Computed values

According to r²SCAN, Fe4RhGa2 (R-3m) has a D_calc of 8.74 g/cm³, an E_compound − E_competing phases of 51 meV per atom, an atomization energy per atom of 4.49 eV/atom and a N(EF) of 0.46 per eV per atom.
At the r²SCAN level, Sc26HfN27 (Fm-3m) (non-spin-polarized) shows a D_calc of 4.67 g/cm³, an atomization energy per atom of 6.64 eV/atom and a N(EF) of 0.059 per eV per atom.